| compound | system | method | remark | result |
|---|---|---|---|---|
| splitting of Ru(PF3)3* into co-products Ru(PF3)2* and PF3* on the (0001) face of ruthenium | - | rev-vdW-DF2 | this method missed its lab check; an earlier saddle may be higher | transition-state energy relative to the adsorbed reactant 0.42 eV |
| the reaction BH* → B* + H* on Mo(110) precovered with 10.7 F per nm² | 1.12 nm² cell | rev-vdW-DF2 | this method missed its lab check on clean surfaces' barriers; the layer rearranges into a higher form than its reference, and a lower one may exist; the layer has a lower arrangement that the search missed; the barrier may be too high, as the path starts above the reactants' lowest state | transition-state energy relative to the adsorbed reactant 0.67 eV |
| dissociation of adsorbed CH2CHCH(CH2)O into adsorbed CH2CHCHCH2 and O on Ir(111) | - | r2SCAN+rVV10//rev-vdW-DF2 | the same calculation in rev-vdW-DF2 missed its lab check | transition-state energy relative to the adsorbed reactant 1.03 eV |
| splitting of surface-bound SiCl2OC(CH3)(CHC(CH3)(O)) into surface-bound SiClOC(CH3)(CHC(CH3)(O)) and one Cl adatom on the CsCl-type RuSi(110) slab terminated by Ru and Si | - | r2SCAN+rVV10//rev-vdW-DF2 | the same calculation in rev-vdW-DF2 missed its lab check; the saddle has no imaginary mode on a rigid slab | transition-state energy relative to the adsorbed reactant 0.73 eV |
| decomposition of adsorbed CNH2 to adsorbed NH2 and adsorbed atomic carbon on the Ni(111) surface | - | optB88-vdW//rev-vdW-DF2 | the same calculation in rev-vdW-DF2 missed its lab check | transition-state energy relative to the adsorbed reactant 1.84 eV |
| surface dissociation step CH3OH* + * → CH2OH* + H* on Al/Ni-terminated NiAl(110) | - | rev-vdW-DF2 | this method missed its lab check | transition-state energy relative to the adsorbed reactant 1.38 eV; transition-state energy relative to the gas-phase reactant 0.67 eV |
| the reaction NH2* → NH* + H* on Rh(211) | - | r2SCAN+rVV10//rev-vdW-DF2 | the same calculation in rev-vdW-DF2 missed its lab check; the slab's lower magnetic state isn't used | transition-state energy relative to the adsorbed reactant 1.29 eV |
| Ti(CH3)2Cl2* → Ti(CH3)Cl2* + CH3* on Al-terminated Al3Ti(110) | - | optB88-vdW//rev-vdW-DF2 | the same calculation in rev-vdW-DF2 missed its lab check; the saddle has no imaginary mode on a rigid slab | transition-state energy relative to the adsorbed reactant 0.58 eV |